Calculations on TiGe2(010)/Ge(001) junction with Pt replacing Ti at the interface (1.24×10¹⁴ per cm²) with HSE06 hybrid DFT (remark: another sort of site lies lower; an idealized interface; the same calculation in r2SCAN failed its lab check) yield an electron barrier change due to interface doping, ΦBn(doped) − ΦBn(clean) of 0.03 eV.